Within r2SCAN, Cl substituting for Ru at the Σ5 (310)[001] symmetric tilt grain boundary in RuAl with the CsCl structure (solute swapped for a Ru atom 0.6 Å from the plane of the boundary, one per 0.84 nm² of boundary area) (remark: not checked against measurements; the solute relaxes over 1 Å off that site) is found to have a segregation energy from a substitutional site in bulk RuAl (negative if bound) of -0.72 eV.